Relaxed structures from a DFT study of a neutral Al atom on Si's site in clean Si(001)-2×1, strained by +3.0% in its plane

They can include metastable forms and reference structures, such as a clean host or a free molecule. Learned potentials proposed many of the starting structures, and made any amorphous part.

A slab (AlH32Si223, net moment 1 μB), relaxed in r2SCAN+rVV10 with the first 64 atoms held:
256
Lattice="15.836 0 0 0 15.836 0 0 0 30" pbc="T T F"
H 1.154 1.98 6
H 2.805 1.98 6
H 5.113 1.98 6
H 6.764 1.98 6
H 9.072 1.98 6
H 10.723 1.98 6
H 13.031 1.98 6
H 14.682 1.98 6
H 1.154 5.939 6
H 2.805 5.939 6
H 5.113 5.939 6
H 6.764 5.939 6
H 9.072 5.939 6
H 10.723 5.939 6
H 13.031 5.939 6
H 14.682 5.939 6
H 1.154 9.898 6
H 2.805 9.898 6
H 5.113 9.898 6
H 6.764 9.898 6
H 9.072 9.898 6
H 10.723 9.898 6
H 13.031 9.898 6
H 14.682 9.898 6
H 1.154 13.857 6
H 2.805 13.857 6
H 5.113 13.857 6
H 6.764 13.857 6
H 9.072 13.857 6
H 10.723 13.857 6
H 13.031 13.857 6
H 14.682 13.857 6
Si 0 1.98 6.942
Si 3.959 1.98 6.942
Si 7.918 1.98 6.942
Si 11.877 1.98 6.942
Si 0 5.939 6.942
Si 3.959 5.939 6.942
Si 7.918 5.939 6.942
Si 11.877 5.939 6.942
Si 0 9.898 6.942
Si 3.959 9.898 6.942
Si 7.918 9.898 6.942
Si 11.877 9.898 6.942
Si 0 13.857 6.942
Si 3.959 13.857 6.942
Si 7.918 13.857 6.942
Si 11.877 13.857 6.942
Si 0 0 8.273
Si 3.959 0 8.273
Si 7.918 0 8.273
Si 11.877 0 8.273
Si 0 3.959 8.273
Si 3.959 3.959 8.273
Si 7.918 3.959 8.273
Si 11.877 3.959 8.273
Si 0 7.918 8.273
Si 3.959 7.918 8.273
Si 7.918 7.918 8.273
Si 11.877 7.918 8.273
Si 0 11.877 8.273
Si 3.959 11.877 8.273
Si 7.918 11.877 8.273
Si 11.877 11.877 8.273
Si 1.98 0 9.598
Si 5.939 0 9.604
Si 9.898 0 9.598
Si 13.857 0 9.604
Si 1.979 3.959 9.598
Si 5.939 3.959 9.604
Si 9.897 3.959 9.597
Si 13.856 3.959 9.604
Si 1.98 7.918 9.597
Si 5.939 7.918 9.604
Si 9.898 7.918 9.597
Si 13.857 7.918 9.604
Si 1.979 11.877 9.598
Si 5.939 11.877 9.604
Si 9.897 11.877 9.597
Si 13.856 11.877 9.604
Si 1.98 1.98 10.923
Si 5.939 1.98 10.935
Si 9.897 1.981 10.923
Si 13.856 1.98 10.935
Si 1.98 5.939 10.922
Si 5.938 5.939 10.935
Si 9.897 5.938 10.923
Si 13.856 5.939 10.935
Si 1.98 9.897 10.922
Si 5.939 9.897 10.935
Si 9.897 9.897 10.922
Si 13.856 9.897 10.934
Si 1.979 13.857 10.924
Si 5.939 13.856 10.935
Si 9.897 13.856 10.922
Si 13.856 13.856 10.934
Si 0.006 1.98 12.257
Si 3.953 1.981 12.257
Si 7.925 1.98 12.257
Si 11.87 1.981 12.257
Si 0.008 5.939 12.256
Si 3.951 5.939 12.256
Si 7.925 5.939 12.257
Si 11.869 5.939 12.257
Si 0.007 9.896 12.256
Si 3.952 9.897 12.256
Si 7.926 9.896 12.256
Si 11.869 9.897 12.256
Si 0.006 13.855 12.257
Si 3.953 13.857 12.257
Si 7.926 13.856 12.257
Si 11.869 13.856 12.256
Si 0.005 0 13.584
Si 3.95 0.001 13.584
Si 7.928 0 13.584
Si 11.863 0.001 13.583
Si 0.013 3.961 13.585
Si 3.951 3.96 13.586
Si 7.929 3.96 13.586
Si 11.87 3.961 13.587
Si 0.008 7.918 13.586
Si 3.946 7.918 13.585
Si 7.926 7.917 13.586
Si 11.863 7.918 13.585
Si 0.012 11.874 13.584
Si 3.951 11.876 13.583
Si 7.932 11.875 13.584
Si 11.868 11.876 13.585
Si 1.976 0 14.929
Si 5.94 0.001 14.891
Si 9.895 0.001 14.937
Si 13.849 0.001 14.889
Si 1.983 3.96 14.938
Si 5.94 3.961 14.893
Si 9.9 3.961 14.937
Si 13.862 3.963 14.891
Si 1.977 7.918 14.938
Si 5.935 7.917 14.889
Si 9.895 7.917 14.939
Si 13.852 7.918 14.889
Si 1.982 11.875 14.935
Si 5.942 11.874 14.886
Si 9.9 11.874 14.938
Si 13.859 11.874 14.889
Si 5.942 1.982 16.211
Si 13.856 1.982 16.206
Si 5.938 5.941 16.212
Si 13.855 5.943 16.21
Si 5.938 9.896 16.205
Si 13.853 9.895 16.21
Si 5.941 13.853 16.203
Si 13.856 13.854 16.204
Si 1.979 1.976 16.269
Si 9.899 1.983 16.275
Si 1.98 5.94 16.279
Si 9.897 5.938 16.28
Si 1.981 9.897 16.277
Si 9.896 9.896 16.28
Si 1.98 13.858 16.267
Si 9.898 13.855 16.274
Si 3.992 1.973 17.565
Si 7.888 1.988 17.574
Si 11.914 1.99 17.568
Si 15.802 1.975 17.564
Si 3.995 5.942 17.577
Si 7.881 5.941 17.575
Si 11.912 5.939 17.575
Si 15.799 5.941 17.571
Si 3.998 9.899 17.57
Si 7.877 9.893 17.571
Si 11.911 9.891 17.577
Si 15.798 9.897 17.568
Si 3.995 13.855 17.558
Si 7.883 13.852 17.567
Si 11.914 13.853 17.567
Si 15.801 13.86 17.561
Si 7.885 0 18.886
Si 11.949 0.005 18.879
Si 3.986 3.951 18.889
Si 7.862 3.968 18.912
Si 11.909 3.966 18.911
Si 15.769 3.953 18.886
Si 4.026 7.926 18.908
Si 7.883 7.918 18.906
Si 11.932 7.912 18.91
Si 15.805 7.922 18.902
Si 3.992 11.883 18.889
Si 7.848 11.87 18.898
Si 11.906 11.873 18.902
Si 15.777 11.883 18.885
Si 4.021 15.826 18.892
Si 15.807 15.831 18.898
Si 9.926 0.001 20.084
Si 1.952 3.955 20.1
Si 9.884 3.989 20.148
Si 2.001 7.922 20.127
Si 9.908 7.922 20.139
Si 1.96 11.881 20.106
Si 9.87 11.859 20.123
Si 2.003 15.832 20.124
Si 13.876 0.009 20.325
Si 5.909 3.949 20.324
Si 13.846 3.948 20.333
Si 5.963 7.92 20.349
Si 13.875 7.908 20.332
Si 5.91 11.883 20.33
Si 13.846 11.887 20.319
Si 5.96 15.832 20.323
Si 1.977 1.984 21.398
Si 9.93 1.974 21.389
Si 1.977 5.93 21.394
Si 1.996 9.919 21.41
Si 9.854 9.891 21.447
Si 1.998 13.84 21.413
Si 9.903 13.863 21.379
Si 9.884 5.963 21.475
Si 5.919 1.969 21.697
Si 13.864 1.972 21.72
Si 5.91 5.915 21.698
Si 13.889 5.924 21.705
Si 5.947 9.918 21.709
Si 13.854 9.905 21.676
Si 5.954 13.863 21.706
Si 13.835 13.867 21.691
Si 3.831 1.89 22.911
Si 11.759 1.881 22.904
Si 8.03 1.97 22.87
Si 0.128 2.083 22.915
Si 0.137 5.823 22.915
Si 7.96 5.866 22.94
Si 3.826 6.018 22.904
Si 11.817 5.979 22.926
Si 3.86 9.809 22.901
Si 11.793 9.842 22.911
Si 0.095 9.908 22.884
Si 8.055 13.777 22.903
Si 0.09 13.854 22.884
Si 3.864 13.953 22.908
Si 11.748 13.952 22.902
Si 7.994 10.042 22.962
Si 1.027 0.035 23.611
Si 2.947 3.954 23.602
Si 1.023 7.882 23.603
Si 10.853 11.887 23.612
Si 8.973 15.801 23.617
Si 3.168 11.88 23.722
Si 11.09 3.938 23.85
Al 8.806 7.945 23.847
Si 8.789 3.917 23.918
Si 0.825 11.883 23.958
Si 3.25 7.916 24.246
Si 11.252 7.914 24.151
Si 3.254 0.001 24.263
Si 0.727 3.952 24.284
Si 8.634 11.924 24.268
Si 11.194 15.83 24.269

A slab (AlH32Si223, net moment 1 μB), relaxed in r2SCAN+rVV10 with the first 64 atoms held:
256
Lattice="15.836 0 0 0 15.836 0 0 0 30" pbc="T T F"
H 1.154 1.98 6
H 2.805 1.98 6
H 5.113 1.98 6
H 6.764 1.98 6
H 9.072 1.98 6
H 10.723 1.98 6
H 13.031 1.98 6
H 14.682 1.98 6
H 1.154 5.939 6
H 2.805 5.939 6
H 5.113 5.939 6
H 6.764 5.939 6
H 9.072 5.939 6
H 10.723 5.939 6
H 13.031 5.939 6
H 14.682 5.939 6
H 1.154 9.898 6
H 2.805 9.898 6
H 5.113 9.898 6
H 6.764 9.898 6
H 9.072 9.898 6
H 10.723 9.898 6
H 13.031 9.898 6
H 14.682 9.898 6
H 1.154 13.857 6
H 2.805 13.857 6
H 5.113 13.857 6
H 6.764 13.857 6
H 9.072 13.857 6
H 10.723 13.857 6
H 13.031 13.857 6
H 14.682 13.857 6
Si 0 1.98 6.942
Si 3.959 1.98 6.942
Si 7.918 1.98 6.942
Si 11.877 1.98 6.942
Si 0 5.939 6.942
Si 3.959 5.939 6.942
Si 7.918 5.939 6.942
Si 11.877 5.939 6.942
Si 0 9.898 6.942
Si 3.959 9.898 6.942
Si 7.918 9.898 6.942
Si 11.877 9.898 6.942
Si 0 13.857 6.942
Si 3.959 13.857 6.942
Si 7.918 13.857 6.942
Si 11.877 13.857 6.942
Si 0 0 8.273
Si 3.959 0 8.273
Si 7.918 0 8.273
Si 11.877 0 8.273
Si 0 3.959 8.273
Si 3.959 3.959 8.273
Si 7.918 3.959 8.273
Si 11.877 3.959 8.273
Si 0 7.918 8.273
Si 3.959 7.918 8.273
Si 7.918 7.918 8.273
Si 11.877 7.918 8.273
Si 0 11.877 8.273
Si 3.959 11.877 8.273
Si 7.918 11.877 8.273
Si 11.877 11.877 8.273
Si 1.979 0 9.598
Si 5.939 0 9.604
Si 9.897 0 9.597
Si 13.856 0 9.604
Si 1.98 3.959 9.598
Si 5.939 3.959 9.604
Si 9.898 3.96 9.597
Si 13.856 3.96 9.604
Si 1.979 7.918 9.597
Si 5.939 7.918 9.604
Si 9.897 7.918 9.597
Si 13.856 7.918 9.604
Si 1.98 11.877 9.598
Si 5.939 11.877 9.604
Si 9.898 11.876 9.597
Si 13.856 11.876 9.604
Si 1.979 1.979 10.924
Si 5.939 1.98 10.934
Si 9.898 1.98 10.922
Si 13.855 1.98 10.934
Si 1.979 5.939 10.923
Si 5.939 5.939 10.935
Si 9.898 5.939 10.923
Si 13.856 5.939 10.935
Si 1.98 9.897 10.923
Si 5.939 9.897 10.935
Si 9.898 9.897 10.923
Si 13.856 9.897 10.935
Si 1.979 13.857 10.924
Si 5.939 13.856 10.934
Si 9.898 13.856 10.922
Si 13.856 13.856 10.934
Si 0.005 1.98 12.257
Si 3.953 1.98 12.256
Si 7.927 1.98 12.256
Si 11.869 1.98 12.256
Si 0.007 5.939 12.257
Si 3.952 5.94 12.256
Si 7.925 5.939 12.257
Si 11.87 5.94 12.257
Si 0.008 9.897 12.257
Si 3.952 9.897 12.256
Si 7.925 9.896 12.257
Si 11.87 9.897 12.257
Si 0.005 13.855 12.256
Si 3.953 13.856 12.256
Si 7.926 13.855 12.256
Si 11.869 13.856 12.256
Si 0.007 0 13.582
Si 3.954 0 13.584
Si 7.933 0 13.582
Si 11.867 0 13.584
Si 0.007 3.96 13.586
Si 3.947 3.961 13.584
Si 7.927 3.96 13.585
Si 11.863 3.96 13.584
Si 0.013 7.918 13.585
Si 3.952 7.918 13.587
Si 7.93 7.918 13.586
Si 11.87 7.918 13.587
Si 0.007 11.875 13.586
Si 3.947 11.876 13.584
Si 7.927 11.875 13.585
Si 11.863 11.876 13.584
Si 1.98 0 14.926
Si 5.947 0 14.888
Si 9.9 0 14.936
Si 13.855 0 14.891
Si 1.978 3.959 14.936
Si 5.936 3.962 14.888
Si 9.895 3.962 14.939
Si 13.851 3.961 14.889
Si 1.983 7.918 14.938
Si 5.941 7.918 14.894
Si 9.9 7.918 14.937
Si 13.862 7.918 14.892
Si 1.978 11.876 14.936
Si 5.936 11.874 14.888
Si 9.895 11.874 14.939
Si 13.851 11.875 14.889
Si 5.941 1.982 16.203
Si 13.852 1.983 16.207
Si 5.94 5.938 16.212
Si 13.856 5.939 16.211
Si 5.94 9.898 16.212
Si 13.856 9.897 16.21
Si 5.941 13.854 16.203
Si 13.852 13.854 16.207
Si 1.978 1.974 16.267
Si 9.897 1.98 16.275
Si 1.981 5.938 16.277
Si 9.899 5.942 16.279
Si 1.981 9.897 16.277
Si 9.899 9.894 16.279
Si 1.978 13.861 16.266
Si 9.897 13.856 16.275
Si 3.994 1.971 17.556
Si 7.882 1.986 17.568
Si 11.91 1.986 17.573
Si 15.799 1.978 17.562
Si 3.996 5.935 17.574
Si 7.884 5.942 17.576
Si 11.914 5.947 17.574
Si 15.802 5.936 17.57
Si 3.996 9.9 17.574
Si 7.884 9.894 17.576
Si 11.914 9.888 17.574
Si 15.801 9.901 17.57
Si 11.91 13.849 17.573
Si 3.994 13.864 17.556
Si 7.882 13.851 17.568
Si 15.799 13.859 17.562
Si 3.994 0 18.893
Si 7.841 0 18.882
Si 11.91 0 18.892
Si 15.772 0 18.89
Si 4.016 3.94 18.886
Si 15.809 3.949 18.894
Si 7.891 3.964 18.905
Si 11.938 3.971 18.901
Si 3.995 7.918 18.902
Si 7.857 7.918 18.911
Si 11.911 7.918 18.918
Si 15.768 7.918 18.891
Si 4.016 11.896 18.885
Si 7.891 11.872 18.905
Si 11.938 11.864 18.901
Si 15.808 11.887 18.894
Si 1.96 0 20.107
Si 9.864 0.001 20.085
Si 2.002 3.95 20.122
Si 9.923 3.98 20.139
Si 1.954 7.918 20.103
Si 9.875 7.918 20.145
Si 2.002 11.885 20.121
Si 9.923 11.857 20.139
Si 5.918 0 20.336
Si 13.838 0 20.33
Si 5.948 3.942 20.314
Si 13.882 3.962 20.322
Si 5.922 7.918 20.346
Si 13.847 7.917 20.345
Si 5.948 11.894 20.314
Si 13.882 11.874 20.322
Si 1.998 1.96 21.413
Si 9.896 1.971 21.389
Si 1.977 5.941 21.392
Si 1.977 9.896 21.393
Si 1.998 13.876 21.413
Si 9.897 13.866 21.389
Si 9.915 5.956 21.468
Si 9.914 9.881 21.468
Si 5.956 1.978 21.711
Si 13.838 1.985 21.691
Si 5.902 5.906 21.683
Si 13.879 5.925 21.707
Si 5.902 9.93 21.684
Si 13.879 9.91 21.707
Si 5.955 13.858 21.711
Si 13.839 13.851 21.691
Si 8.051 1.845 22.921
Si 0.091 1.972 22.887
Si 3.863 2.072 22.909
Si 11.753 2.064 22.907
Si 3.824 5.841 22.903
Si 7.952 5.866 22.93
Si 11.808 5.889 22.931
Si 0.134 6.04 22.907
Si 0.133 9.795 22.908
Si 11.808 9.945 22.931
Si 3.824 9.996 22.904
Si 7.951 9.969 22.93
Si 3.863 13.764 22.909
Si 11.753 13.772 22.907
Si 0.092 13.863 22.887
Si 8.051 13.991 22.92
Si 10.873 0 23.629
Si 8.969 3.884 23.587
Si 1.031 3.99 23.608
Si 2.959 7.918 23.588
Si 1.032 11.845 23.609
Si 8.967 11.951 23.586
Si 3.167 0 23.726
Al 8.92 7.918 23.791
Si 0.825 -0.001 23.962
Si 11.337 7.918 24.042
Si 11.187 3.964 24.233
Si 11.186 11.872 24.23
Si 8.643 0 24.31
Si 3.255 3.957 24.265
Si 0.74 7.917 24.259
Si 3.256 11.88 24.267

A slab (AlH32Si223, net moment 3 μB), relaxed in r2SCAN+rVV10 with the first 64 atoms held:
256
Lattice="15.836 0 0 0 15.836 0 0 0 30" pbc="T T F"
H 1.154 1.98 6
H 2.805 1.98 6
H 5.113 1.98 6
H 6.764 1.98 6
H 9.072 1.98 6
H 10.723 1.98 6
H 13.031 1.98 6
H 14.682 1.98 6
H 1.154 5.939 6
H 2.805 5.939 6
H 5.113 5.939 6
H 6.764 5.939 6
H 9.072 5.939 6
H 10.723 5.939 6
H 13.031 5.939 6
H 14.682 5.939 6
H 1.154 9.898 6
H 2.805 9.898 6
H 5.113 9.898 6
H 6.764 9.898 6
H 9.072 9.898 6
H 10.723 9.898 6
H 13.031 9.898 6
H 14.682 9.898 6
H 1.154 13.857 6
H 2.805 13.857 6
H 5.113 13.857 6
H 6.764 13.857 6
H 9.072 13.857 6
H 10.723 13.857 6
H 13.031 13.857 6
H 14.682 13.857 6
Si 0 1.98 6.942
Si 3.959 1.98 6.942
Si 7.918 1.98 6.942
Si 11.877 1.98 6.942
Si 0 5.939 6.942
Si 3.959 5.939 6.942
Si 7.918 5.939 6.942
Si 11.877 5.939 6.942
Si 0 9.898 6.942
Si 3.959 9.898 6.942
Si 7.918 9.898 6.942
Si 11.877 9.898 6.942
Si 0 13.857 6.942
Si 3.959 13.857 6.942
Si 7.918 13.857 6.942
Si 11.877 13.857 6.942
Si 0 0 8.273
Si 3.959 0 8.273
Si 7.918 0 8.273
Si 11.877 0 8.273
Si 0 3.959 8.273
Si 3.959 3.959 8.273
Si 7.918 3.959 8.273
Si 11.877 3.959 8.273
Si 0 7.918 8.273
Si 3.959 7.918 8.273
Si 7.918 7.918 8.273
Si 11.877 7.918 8.273
Si 0 11.877 8.273
Si 3.959 11.877 8.273
Si 7.918 11.877 8.273
Si 11.877 11.877 8.273
Si 1.98 0 9.597
Si 5.939 0 9.604
Si 9.898 0 9.597
Si 13.856 0 9.604
Si 1.98 3.959 9.597
Si 5.939 3.959 9.604
Si 9.897 3.959 9.597
Si 13.856 3.959 9.604
Si 1.98 7.918 9.597
Si 5.939 7.918 9.604
Si 9.898 7.918 9.597
Si 13.856 7.918 9.604
Si 1.979 11.878 9.598
Si 5.939 11.877 9.604
Si 9.897 11.877 9.597
Si 13.856 11.877 9.604
Si 1.98 1.979 10.921
Si 5.939 1.979 10.934
Si 9.897 1.98 10.922
Si 13.856 1.979 10.934
Si 1.979 5.938 10.922
Si 5.938 5.938 10.934
Si 9.897 5.938 10.922
Si 13.856 5.938 10.935
Si 1.98 9.898 10.922
Si 5.939 9.897 10.935
Si 9.897 9.897 10.922
Si 13.856 9.897 10.935
Si 1.98 13.859 10.925
Si 5.94 13.856 10.935
Si 9.897 13.857 10.922
Si 13.855 13.856 10.935
Si 0.008 1.979 12.254
Si 3.953 1.979 12.255
Si 7.925 1.98 12.256
Si 11.869 1.981 12.256
Si 0.007 5.937 12.256
Si 3.952 5.938 12.256
Si 7.925 5.938 12.257
Si 11.869 5.938 12.256
Si 0.008 9.897 12.256
Si 3.952 9.897 12.256
Si 7.926 9.896 12.257
Si 11.869 9.898 12.257
Si 0.006 13.859 12.257
Si 3.954 13.857 12.259
Si 7.927 13.857 12.258
Si 11.867 13.857 12.258
Si 0.005 0.003 13.586
Si 3.951 0.002 13.586
Si 7.928 0.002 13.586
Si 11.861 0.002 13.585
Si 0.012 3.956 13.583
Si 3.95 3.958 13.584
Si 7.928 3.958 13.586
Si 11.868 3.959 13.586
Si 0.008 7.916 13.584
Si 3.946 7.918 13.583
Si 7.926 7.916 13.586
Si 11.863 7.918 13.584
Si 0.016 11.878 13.582
Si 3.954 11.876 13.586
Si 7.933 11.876 13.585
Si 11.869 11.878 13.585
Si 5.941 0.003 14.894
Si 9.894 0.005 14.942
Si 13.847 0.01 14.891
Si 1.981 3.954 14.934
Si 5.938 3.958 14.891
Si 9.898 3.96 14.937
Si 13.86 3.959 14.889
Si 1.977 7.914 14.936
Si 5.935 7.916 14.888
Si 9.894 7.916 14.938
Si 13.852 7.918 14.886
Si 1.985 11.875 14.936
Si 5.946 11.874 14.891
Si 9.901 11.876 14.94
Si 13.863 11.882 14.883
Si 1.977 15.832 14.931
Si 5.939 1.983 16.217
Si 13.841 1.988 16.219
Si 5.932 5.938 16.207
Si 13.855 5.938 16.204
Si 5.944 9.893 16.209
Si 13.862 9.901 16.197
Si 5.945 13.856 16.206
Si 13.864 13.863 16.199
Si 1.974 1.971 16.268
Si 9.891 1.987 16.283
Si 1.978 5.932 16.272
Si 9.892 5.936 16.277
Si 1.983 9.894 16.274
Si 9.899 9.895 16.279
Si 1.989 13.855 16.274
Si 9.901 13.859 16.275
Si 3.986 1.964 17.565
Si 7.882 1.996 17.587
Si 11.895 2.005 17.592
Si 15.795 1.971 17.563
Si 3.989 5.927 17.571
Si 7.873 5.936 17.569
Si 11.912 5.937 17.566
Si 15.798 5.936 17.564
Si 4 9.888 17.567
Si 7.884 9.886 17.578
Si 11.925 9.902 17.56
Si 15.8 9.895 17.563
Si 4.006 13.849 17.571
Si 7.886 13.858 17.571
Si 11.924 13.869 17.558
Si 15.807 13.859 17.561
Si 7.885 0.006 18.897
Si 11.942 0.01 18.892
Si 3.976 3.936 18.888
Si 15.757 3.95 18.879
Si 7.833 3.981 18.926
Si 11.875 3.992 18.942
Si 4.022 7.91 18.895
Si 7.883 7.901 18.909
Si 11.953 7.917 18.878
Si 15.806 7.916 18.894
Si 4.006 11.866 18.894
Si 7.864 11.872 18.894
Si 11.929 11.889 18.878
Si 15.787 11.879 18.882
Si 4.026 15.824 18.904
Si 15.809 15.83 18.899
Si 9.918 0.033 20.106
Si 1.937 3.944 20.093
Si 1.998 7.912 20.122
Si 9.941 7.934 20.094
Si 1.972 11.87 20.106
Si 9.901 11.905 20.092
Si 2.004 15.828 20.128
Si 9.832 4.059 20.191
Si 5.966 0.002 20.342
Si 13.878 0.007 20.326
Si 5.88 3.946 20.341
Si 13.836 3.95 20.333
Si 5.947 7.872 20.338
Si 13.879 7.897 20.325
Si 5.933 11.856 20.335
Si 13.857 11.886 20.314
Si 9.942 9.922 21.35
Si 1.974 1.98 21.402
Si 9.89 2.019 21.397
Si 1.94 5.917 21.382
Si 2.01 9.906 21.409
Si 2.003 13.831 21.41
Si 9.928 13.879 21.394
Si 9.909 6.082 21.543
Si 5.945 1.972 21.734
Si 13.865 1.975 21.711
Si 5.851 5.9 21.727
Si 13.901 5.915 21.716
Si 5.953 9.859 21.689
Si 13.881 9.894 21.661
Si 5.941 13.845 21.696
Si 13.846 13.865 21.692
Si 8.08 9.823 22.826
Si 3.833 1.887 22.918
Si 11.758 1.898 22.888
Si 8.066 1.992 22.936
Si 0.123 2.078 22.919
Si 0.131 5.81 22.923
Si 3.771 6.003 22.88
Si 3.871 9.79 22.908
Si 0.109 9.902 22.88
Si 11.807 9.88 22.852
Si 0.1 13.842 22.883
Si 8.033 13.757 22.891
Si 3.861 13.937 22.909
Si 11.761 13.944 22.901
Si 11.851 5.939 22.95
Al 7.861 5.65 23.157
Si 1.027 0.027 23.609
Si 2.926 3.941 23.615
Si 1.021 7.873 23.601
Si 8.975 15.774 23.593
Si 10.859 3.92 23.683
Si 8.844 7.761 23.711
Si 3.185 11.863 23.746
Si 8.812 11.786 23.91
Si 11.115 11.885 23.864
Si 11.156 7.923 23.994
Si 0.835 11.871 23.966
Si 11.191 0.003 24.235
Si 3.243 7.895 24.239
Si 0.706 3.94 24.298
Si 3.251 15.828 24.255
Si 8.685 3.743 24.418
